Calculated properties

InTlLaAsSe4 [P2/m]
functional: TM
formation energy: -0.72 eV per atom

Ga2In3Sb5 [I-4m2]
functional: PBEsol
bulk modulus K: 46 GPa

Al5In2P7 [R3m]
functional: r2SCAN
electron effective mass: 0.35 mₑ

HfRu6Ge4 [P-6m2]
functional: PBEsol
remark: without LO-TO splitting
top zone-centre optical mode: 320 cm^-1

IrCu3Nb2 [P6_3/mmc]
functional: r2SCAN
electronic DOS in a window of about ±0.4 eV centered on the Fermi energy: 0.848 states/eV per atom

4H-Ge, +2% uniaxial strain along [0001]
functional: LDA
strain energy Es: 3.943 meV atom⁻¹
uniaxial stress σ (positive in tension): 2.746 GPa

CuAlF6 [P3]
functional: PBEsol+DMFT
calculated electronic band gap: 4.61 eV

TaNa2CsTeSe3 [Cm]
functional: r2SCAN
hole conductivity effective mass (directional harmonic mean): 1.049 mₑ